Computed values

| compound | symmetry | method | remark | top zone-centre optical mode [cm-1] |
|---|---|---|---|---|
| ZnTl2SnSb4 | I-42m | DFT (LDA) | without LO-TO splitting | 190 |
| Ta5Mo | P4/mmm | EAM (force field) | without LO-TO splitting | 180 |